DFT results

With r²SCAN, we obtain for trigonal CdZn$_{2}$Te$_{3}$ (space group P3m1) (remark: without LO-TO splitting) a highest phonon wavenumber at q = 0 (without LO–TO splitting) of 185 cm-1.